Formula	Symmetry	expt.	Theory	Result
Sr3In2Si3O12	Ia-3d	-	r2SCAN meta-GGA	density ρ 5.06 g/cm³; decomposition energy ΔEd (compound minus competing phases) 18 meV atom⁻¹; cohesive energy of the solid 5.81 eV atom⁻¹
cubic Li₃Bi	-	density = 5.03 g/cm³ (cubic, X-ray)	r2SCAN+rVV10	density ρ 5.12 g/cm³; decomposition energy ΔEd (compound minus competing phases) -72 meV atom⁻¹
LiSi	I4₁/a, No. 88	density = 1.852 g/cm³	DFT (PBEsol)	density ρ 1.90 g/cm³; density of states at the Fermi level 0.05 per eV per atom
Ba₂YBiO₆	R3̄, No. 148	-	r2SCAN meta-GGA	density ρ 7.00 g/cm³; decomposition energy ΔEd (compound minus competing phases) -92 meV atom⁻¹; cohesive energy of the solid 5.43 eV atom⁻¹
Lu₂MnPd₂	Immm, No. 71	-	r2SCAN meta-GGA	density ρ 10.23 g/cm³; cohesive energy of the solid 4.71 eV atom⁻¹; density of states at the Fermi level 0.544 per eV per atom
Zn₃NiO₄	Cm, No. 8	-	r2SCAN+U	density ρ 5.65 g/cm³
LiMn2F7	C2/c	-	r2SCAN+U	density ρ 3.68 g/cm³; decomposition energy ΔEd (compound minus competing phases) 12 meV atom⁻¹
MnFe₃Co₄	Im3̄m, No. 229	-	DFT (PBE)	density ρ 8.20 g/cm³; decomposition energy ΔEd (compound minus competing phases) -10 meV atom⁻¹; cohesive energy of the solid 4.90 eV atom⁻¹; density of states at the Fermi level 0.39 per eV per atom
P₈S₁₉	R3, No. 146	-	r2SCAN+D4	density ρ 1.71 g/cm³; decomposition energy ΔEd (compound minus competing phases) 184 meV atom⁻¹
LiZnVF7	P-1	-	r2SCAN+U	density ρ 3.82 g/cm³; decomposition energy ΔEd (compound minus competing phases) 32 meV atom⁻¹
Rb₂Co₃S₄	Ibam, No. 72	-	r2SCAN meta-GGA	density ρ 3.85 g/cm³; decomposition energy ΔEd (compound minus competing phases) -39 meV atom⁻¹; cohesive energy of the solid 3.90 eV atom⁻¹
TiRhGe	P6̄2m, No. 189	-	r2SCAN meta-GGA	density ρ 8.20 g/cm³; decomposition energy ΔEd (compound minus competing phases) 21 meV atom⁻¹; cohesive energy of the solid 5.47 eV atom⁻¹; density of states at the Fermi level 0.84 per eV per atom